First-principles data

Crystal & Method & Remark & Bond dissociation energy (BDE) at 0 K [eV] \\
\hline
gas-phase dissociation YCl2(NMe2) → YCl2 + NMe2 & CCSD(T)//ωB97X-D3(BJ) & not checked against measurements & 3.88 \\
gas-phase dissociation ScCl2(NEt2) → ScCl2 + NEt2 & r2SCAN-D4//ωB97X-D3(BJ) & not checked against measurements & 3.80 \\